| formula | space group | theory | result |
|---|---|---|---|
| BaAu2S2 | I41/amd | r2SCAN | rigidity modulus 10 GPa; Young's modulus 28 GPa |
| Rb2TeF7 | C2/c | r2SCAN | volume per atom 17 A^3/atom |